Crystal; Symmetry; Case; Theory; Remark; Result
tetragonal lead magnesium aluminum telluride Pb₇MgAl₁₆Te₃₂; I422; -; HSEsol; with spin-orbit coupling; energy relative to competing phases 27 meV atom⁻¹
monoclinic SbTe₂; C2/m; (20-3) slab; r²SCAN+rVV10; may be polar; surface energy 0.4 J/m^2
La2MgPtO6; P21/c; -; r2SCAN; -; ΔHf -2.8 eV/atom
monoclinic indium gallium telluride InGa₂Te₃; C2/m; -; HSE06; -; band gap Eg of an isolated single layer at the HSE06 level 1.97 eV
rhombohedral calcium vanadium oxide Ca₃V₅O₁₂; R-3c; -; r²SCAN+U; -; "maximum magnetic moment on an individual atom 1.55 μ_B; magnetic polarization J 0.34 T; energy of the lowest non-ferromagnetic order relative to the ferromagnetic state 10 meV per magnetic atom"
NiSc7Br12; R-3; -; r²SCAN+rVV10; -; volume 26 Å3/atom
monoclinic Li₆₀Ta₁₁AsO₆₀; C2/m; -; r2SCAN; -; volume 10 Å3/atom
Ag2CdGeTeS3; Cm; -; r²SCAN+rVV10; -; "elastic shear modulus 15 GPa; Young's modulus E 41 GPa"